First-principles data

[DFT (PBEsol)] monoclinic Ac2CoCuO6 [C2/m], neutral Co vacancy, supercell of 40 atoms: mean outward shift of the defect site's first shell of neighbours = 0.180 Å, largest shift of a host atom = 0.221 Å
[DFT (PBEsol)] tetragonal ordered LaP0.5As0.5 [P4/mmm], neutral As vacancy, supercell of 32 atoms: mean outward shift of the defect site's first shell of neighbours = 0.062 Å, largest shift of a host atom = 0.065 Å
[r2SCAN meta-GGA] monoclinic ordered GaP0.25As0.75 [Cm], neutral As antisite on the P site (site 1 of 2), supercell of 32 atoms: mean outward shift of the defect site's first shell of neighbours = 0.055 Å, largest shift of a host atom = 0.071 Å
[r2SCAN meta-GGA] tetragonal Ag2CuSnSe4 [I-42m], neutral Se antisite on the Sn site, supercell of 32 atoms: mean outward shift of the defect site's first shell of neighbours = 0.004 Å, largest shift of a host atom = 0.071 Å
[r2SCAN meta-GGA] trigonal In2GaN3 [P31m], neutral In vacancy (site 2 of 2), supercell of 36 atoms: mean outward shift of the defect site's first shell of neighbours = 0.312 Å, largest shift of a host atom = 0.349 Å
[r2SCAN meta-GGA] rhombohedral Ti3TaWC5 [R3m], neutral Ta antisite on the Ti site (site 3 of 3), supercell of 40 atoms: mean outward shift of the defect site's first shell of neighbours = 0.018 Å, largest shift of a host atom = 0.118 Å
[HSE06 hybrid DFT] triclinic Zr2TiGeO8 [P1], neutral Ge antisite on the Zr site (site 1 of 2), supercell of 36 atoms: mean outward shift of the defect site's first shell of neighbours = -0.138 Å, largest shift of a host atom = 0.229 Å
[r2SCAN meta-GGA] monoclinic Cd3Hg2ZnTe6 [Pm], neutral Cd antisite on the Te site (site 1 of 6), supercell of 24 atoms: mean outward shift of the defect site's first shell of neighbours = -0.091 Å, largest shift of a host atom = 1.901 Å
[r2SCAN meta-GGA] orthorhombic CaSn2Bi2 [Cmcm], neutral Bi vacancy (next to 4 Bi, 4 Ca and 4 Sn), supercell of 30 atoms: mean outward shift of the defect site's first shell of neighbours = -0.074 Å, largest shift of a host atom = 0.233 Å
[r2SCAN meta-GGA] monoclinic La2S3 [C2/m], neutral S vacancy (site 2 of 2), supercell of 30 atoms: mean outward shift of the defect site's first shell of neighbours = 0.067 Å, largest shift of a host atom = 0.228 Å
[DFT (PBEsol)] tetragonal Ti3MoCo2Cu2 [P4mm], neutral Cu vacancy (next to 4 Co and 5 Ti), supercell of 32 atoms: mean outward shift of the defect site's first shell of neighbours = -0.045 Å, largest shift of a host atom = 0.179 Å
[r2SCAN meta-GGA] Cs2FeNiC6N6 [Fm-3m], neutral N-on-C antisite, 32-atom cell: mean outward shift of the defect site's first shell of neighbours = 0.015 Å, largest shift of a host atom = 0.218 Å